First-principles data

r2SCAN gives GaVO4 [R3c] a modulus of elasticity in shear of 22 GPa and an E-modulus of 58 GPa. HSE06, intrinsic part, bands filled at 300 K gives IrNi3Tl2Te6 [P-3m1, trigonal] a spin-Hall conductivity (SHC) at the HSE06 level of 101 ħ/e S/cm and a collinear spin Hall conductivity from HSE06 with spins parallel to the spin current of 29 ħ/e S/cm. HSE06+D3 predicts that SnSbSeSF [C2/m, monoclinic] has a volume per atom of 22.3 Å³/atom. r²SCAN+U gives cupric oxide [I4_1/acd, tetragonal] a calculated Eg (direct) of 1.70 eV.